Calculated properties

HSE06 on r²SCAN+rVV10 geometries run on free-standing (011) slab of antipolar orthorhombic (Pbca) ZrO2 with 3 cation layers, indexed on a 10.1 × 5.3 × 5.1 Å cell, bare (remark: not checked against measurements; the film left that phase as it relaxed, and what it became depends on the search; the k-mesh can miss a band edge) finished: ionisation potential averaged over the two faces = 7.90 eV, electron affinity referenced to the mean vacuum level of the two surfaces = 2.50 eV, theoretical Eg (counting any surface states) = 5.4 eV
r²SCAN+rVV10 run on a free-standing (111) film of 2 cation layers cut from polar orthorhombic (Pca21) HfO2, polar axis c, with 1 × (OH⁻ added on the positive face and H⁺ added on the negative face) per 45 Å² cell (remark: the same calculation in HSE06 missed its lab check; sensitive to the arrangement of H; the k-mesh can miss a band edge) finished: ionisation potential from the bulk valence band maximum at the positively polarised face = 7.34 eV, bulk-based ionization potential (IP) of the negative polar face = 6.57 eV
r²SCAN+rVV10 run on free-standing (100) slab of antipolar orthorhombic (Pbca) Hf0.5Zr0.5O2 with 3 cation layers, indexed on a 10.0 × 5.2 × 5.1 Å cell, Hf and Zr in alternate planes, bare (remark: not checked against measurements; it may have no barrier to the lower form; only metastable; the k-mesh can miss a band edge) finished: ionisation energy I measured to the upper of the slab's two vacuum levels = 7.34 eV, IE (lower-E_vac face) = 7.13 eV, electron affinity (E_vac − EC), higher-E_vac face = 3.44 eV, electron affinity relative to the lower of the film's two vacuum levels = 3.23 eV, theoretical Eg (counting any surface states) = 3.9 eV